Q: What does PET-OMat-S (machine-learned potential) give for CuPdCa2 (Fm-3m)?
A: The formation energy is -0.38 eV/atom.

Q: What does MACE-MPA-0 (machine-learned potential) give for SrLu2S4 (Fd-3m)?
A: The formation energy is -2.06 eV/atom.